Computed values

When an ordered monolayer of the carboxylic acid C12H25NO2 (R-COOH → RCOO* + ½ H2, R = 11-aminoundecyl) on pristine Ru(0001) (Γ = 4.54 molecules nm⁻², 2/cell) is calculated with r²SCAN+rVV10 on rev-vdW-DF2 geometries (remark: this kind of calculation missed its lab check; such changes were mostly too negative), the overlayer-induced change in work function ΔW is -2.48 eV. We ran optB88-vdW on rev-vdW-DF2 geometries on an ordered monolayer of the phosphonic acid C12H11O3P (R-PO(OH)2 → RPO3H* + ½ H2, R = biphenyl-4-yl) on bare Co(0001) (3.81 molecules per nm², 2 per cell) (remark: this kind of calculation missed its lab check; such changes were mostly too negative; noisy by about 0.05 eV) and found that its overlayer-induced change in work function ΔW is -2.31 eV.